{"compound": "Mg3CdTe4", "space_group": "P-43m", "system": "Pd on Mg's site, an ordered alloy", "method": "r2SCAN+rVV10", "distance from the Pd atom to its nearest neighbour, Te (charge -1) [Å]": 2.69, "displacement of the Pd atom from the lattice site (charge -1) [Å]": 0.00, "distance from the Pd atom to its nearest neighbour, Te (charge -2) [Å]": 2.67, "displacement of the Pd atom from the lattice site (charge -2) [Å]": 0.02}